| compound | symmetry | method | result |
|---|---|---|---|
| chalcopyrite cadmium silicon arsenide | - | DFT-r2SCAN | modulus of the arsenic nuclear quadrupole coupling e²Qq/h 100 MHz; highest NQR transition frequency for As 55.1 MHz |
| Nb₅Mn₄Fe | P4/mmm, tetragonal | DFT-r2SCAN | normalized volume derivative of the magnetic moment, (V/M)(dM/dV) 2.53; bulk modulus under hydrostatic loading 219 GPa |
| BaInSi | P63/mmc | DFT-r2SCAN | reflectance (λ = 450 nm) 43 %; reflectance (λ = 550 nm) 42 %; reflectance (λ = 633 nm) 43 %; reflectance (λ = 650 nm) 42 % |
| EuBe₁₃ | Fm-3c, cubic | DFT-r2SCAN | avg. Bader vol. (Eu) 17.3 Å^3; avg. Bader vol. (Be) 9.1 Å^3 |
| Ra2La2Mn4O11 | Cmmm | r²SCAN+U | mean atomic volume 13.3 Å³/atom |
| Er2Co3Ge5 | C2/c | DFT-r2SCAN | single-crystal elastic constant C46 -5.4 GPa |
| Mn₆FeIr | P4/mmm, tetragonal | DFT-r2SCAN | single-crystal elastic constant C11 266 GPa; single-crystal elastic constant C12 21.7 GPa; single-crystal elastic constant C13 85.4 GPa; single-crystal elastic constant C33 195 GPa; single-crystal elastic constant C44 119 GPa; single-crystal elastic constant C66 43.8 GPa |
| RbEuPO₄ | Pnma, orthorhombic | DFT-r2SCAN | Pugh's ductility index (B/G) 2.46; longitudinal elastic wave velocity (vl) 4.26 km/s; transverse speed of sound 2.19 km/s; mean sound speed 2.45 km/s; Debye temperature 298 K; κ_min 0.80 W m⁻¹ K⁻¹ |
| CsNa₄Au₃F₁₂ | Im-3, cubic | DFT-r2SCAN | modulus of the Au atomic spin moment with SO coupling 0.37 μB; total spin magnetic moment with spin-orbit coupling 1.95 μB per formula unit |
| MgGa2F6 | C2/c | r²SCAN shifted to the HSE06 gap | principal refractive index at 589 nm (31° from a) 1.49; n(589 nm) at 49° from c 1.52; nb(589 nm) 1.53 |
| NiV₄S₈ | C2/m, monoclinic | DFT-r2SCAN | density 3.91 g cm⁻³ |
| Fe₂PdO₅ | C2/c, monoclinic | r²SCAN+U shifted to the HSE06 gap | refractive index at 589 nm nearly normal to the bc plane 2.95; n(589 nm) at 4° from c 3.05; nb(589 nm) 3.29 |
| HoErAc₂O₆ | P2₁/c, monoclinic | DFT-r2SCAN | effective mass of electrons along the ab-plane normal 0.35 m0; b-axis electron effective mass 0.36 m0; electron effective mass me* along the a direction 0.38 m0 |
| C16H22O2 | P-1 | r²SCAN+rVV10 | C 2p PDOS per atom integrated over occupied states 2.9; carbon 2p band centre (filled states only, valence band top at zero) -4.32 eV; H 1s PDOS per atom integrated over occupied states 0.7; hydrogen 1s band centre (filled states only, valence band top at zero) -5.09 eV; O 2p PDOS per atom integrated over occupied states 4.8; oxygen 2p band centre (filled states only, valence band top at zero) -3.96 eV |
| C₁₀H₁₆F₆N₁₀O₂Si | P-1, triclinic | r²SCAN+rVV10 | electric field gradient (EFG) Vzz at silicon nuclei 1.60 ×10²¹ V/m²; (Vxx − Vyy)/Vzz at the Si site 0.99; electric field gradient (EFG) Vzz at oxygen nuclei -13.1 ×10²¹ V/m²; (Vxx − Vyy)/Vzz at the O site 0.81; modulus of the oxygen nuclear quadrupole coupling e²Qq/h 8.08 MHz; highest NQR transition frequency for O 2.21 MHz |
| SrMn₃(PO₄)₃ | Imma, orthorhombic | r²SCAN+U | effective hole mass along the crystallographic c axis 4.6 m0; hole mass along the a-axis 7.2 m0 |